Calculated properties

RhPt₅Ni₄ [#123]; r2SCAN; magnetization M 0.66 μ_B/atom
VO2 [I41/a], on the lattice of NbO2; r2SCAN+D3(BJ); magnetization M 0.33 μ_B/atom
VSnS₂Se₂ [#164], constrained to the NbSnS₂Se₂ lattice; rev-vdW-DF2+SOC; magnetization M 0.17 μ_B/atom
Cs₂ReF₂I₄ [#139]; PBEsol; magnetization M 0.33 μ_B/atom
Ir₃Co₄ [#160], uniaxial strain ∥ [11̄00]: +1%; PBEsol; magnetization M 0.95 μ_B/atom
CrNi₆Bi [#123]; PBEsol+SOC; magnetization M 0.31 μ_B/atom
MoRu₆Co₃ [#156], ε_biax = +2% in the (101̄0) plane; PBEsol; magnetization M 0.40 μ_B/atom
Ba3SrFe2S9 [P3m1]; PBEsol (remark: not the ground state); magnetization M 0.00 μ_B/atom
EuPd₅ [#216]; r2SCAN; magnetization M 1.11 μ_B/atom
SmTi₂FeN [#123], under 3 GPa pressure; PBEsol; magnetization M 1.40 μ_B/atom
Ca₂MnCrF₁₀ [#2], under 6 GPa pressure; AM05; magnetization M 0.50 μ_B/atom
ReO3-type iron(III) fluoride [#221], all spins aligned parallel; r2SCAN; magnetization M 1.25 μ_B/atom
Ru₂Mn [#164], constrained to the Fe₂Mn lattice; TM; magnetization M 0.55 μ_B/atom
Ca2NiN2 [I4/mmm], +3.6% shear strain between [001] and [110]; AM05; magnetization M 0.00 μ_B/atom
SrCoNiP₂ [#5]; r2SCAN; magnetization M 0.24 μ_B/atom
Mn3Si2Te6 [P-31c]; PBEsol (remark: not the ground state); magnetization M 1.18 μ_B/atom